Calculated properties

compound, space group, system, method, remark, isotropic hyperfine coupling constant of ¹⁷⁷Hf [MHz], ¹⁷⁷Hf anisotropic hyperfine parameter b (A∥ = a + 2b) [MHz]
monoclinic HfO2, P21/c, "Si on Hf's site next to Sn on Hf's site, charge +1, spin 1/2, about C1 symmetry, nucleus: Hf with 7 O at 2.02 to 2.28 Å, 2.15 Å from the atom with the most spin", DFT-HSE06, the isotropic part lacks core polarization, -12.1, 1.09